DFT results

r2SCAN+rVV10 run on Na3Ca3AlSb4 (P63mc) finished: magnetic moment = 0.0 μ_B/atom
DFT (r2SCAN) run on TiGe₂O₆ (P3̄1m) finished: magnetic moment = 0.0 μ_B/atom
r2SCAN+rVV10 run on La₄Se₂I₃ (P3̄m1) finished: magnetic moment = 0.0 μ_B/atom
DFT (r2SCAN) run on InSiTe₃ (P3̄1m) finished: magnetic moment = 0.0 μ_B/atom
DFT (r2SCAN) run on Ba₂SrMoO₆ (C2/m) finished: magnetic moment = 0.0 μ_B/atom
hybrid DFT (HSE06) run on La4Ga6O15 (Ima2) finished: magnetic moment = 0.0 μ_B/atom
r2SCAN+rVV10 run on Sr₄Hf₃O₁₀ (I4/mmm) finished: magnetic moment = 0.0 μ_B/atom
r2SCAN+rVV10 run on ilmenite-type CuVO3 (R-3) finished: magnetic moment = 0.0 μ_B/atom